Simulation summary

Cu (copper) (space group Fm-3m, cubic), freestanding (100) thin film (t = 1.79 nm), 10 ML, T = 300 K, I ∥ [011] by RPBE on rescaled r2SCAN geometries (remark: not checked against measurements) => ballistic conductance per width (Fermi level shifted by -0.2 eV) 24.8 G₀/nm, ballistic conductance per width (Fermi level shifted by -0.1 eV) 25.2 G₀/nm, ballistic conductance per width (Fermi level shifted by +0.1 eV) 26.6 G₀/nm, ballistic conductance per width (Fermi level shifted by +0.2 eV) 26.8 G₀/nm